First-principles data

Formula	Space group	System	Method	Remark	Result
α-TeO₂	P4₁2₁2	Mn substitutional on Te, optimal growth conditions for doping, Mn at -4.16 eV and Te at -0.97 eV on a chemical-potential scale where the pure elements are 0	r²SCAN with HSE06 band edges	not checked against measurements	formation energy at the VBM for charge state +3 0.12 eV; formation energy at the VBM for charge state +2 0.76 eV; formation energy at the VBM for charge state +1 1.45 eV; formation energy at the VBM for charge state 0 2.07 eV; formation energy at the VBM for charge state -1 3.60 eV; formation energy at the VBM for charge state -2 5.96 eV
HfZrO4	P21	Re on Zr's site, an ordered alloy, with the pure elements as reservoirs	HSE	an unsure finite-size correction; a hybrid suits this metal reservoir poorly; not checked against measurements	formation energy at the VBM for charge state -5 31.77 eV
Si₂CN₄	Aea2	La substitutional on C, μ_La = -5.03 eV and μ_C = 0 eV, referenced to the elements	r²SCAN with HSE06 band edges + a polaron self-interaction correction	the host itself is unstable; the chemical potentials are unsure; not converged with the cell's size; not checked against measurements	formation energy at the VBM for charge state 0 5.36 eV
ZnSe	-	B substitutional on Se, optimal growth conditions for doping, B at 0 eV and Se at -1.7 eV on a chemical-potential scale where the pure elements are 0	r²SCAN with HSE06 band edges	not checked against measurements	formation energy at the VBM for charge state +3 2.29 eV; formation energy at the VBM for charge state +2 3.10 eV
rutile GeO2	P42/mnm	interstitial P, with chemical potentials relative to the elements of 0 eV for P	r²SCAN with HSE06 band edges + a hydrogenic model with r²SCAN's band mass	a lower state may be missing; not checked against measurements	formation energy at the VBM for charge state +2 -0.13 eV
ordered Sc₀.₁₂₅Al₀.₈₇₅N	Cm	Re substitutional on Al, ordered alloy structure, 2a position with 4 bonds to N averaging 1.91 Å in the host, growth conditions minimizing the defect formation energy, μ − μ(element) = 0 eV for Re and -2.23 eV for Al	r²SCAN with HSE06 band edges	the host itself is unstable; the chemical potentials are unsure; not checked against measurements	formation energy at the VBM for charge state +2 -1.45 eV; formation energy at the VBM for charge state +1 0.97 eV; formation energy at the VBM for charge state 0 4.34 eV; formation energy at the VBM for charge state -1 8.31 eV; formation energy at the VBM for charge state -2 13.02 eV; defect formation energy at mid-gap 3.65 eV
YAG (Y3Al5O12)	Ia-3d	Cu on Al's site, on the 16a site with 6 O neighbours at a mean 1.92 Å, with the pure elements as reservoirs	HSE	not checked against measurements	formation energy at the VBM for charge state -2 15.10 eV
zinc-blende BP	F-43m	Bi on B's site, in the growth that favours it most, with chemical potentials relative to the elements of 0 eV for Bi and -0.96 eV for B	r²SCAN with HSE06 band edges	not converged with the cell's size; an unsure finite-size correction; not checked against measurements	formation energy at the VBM for charge state +2 5.09 eV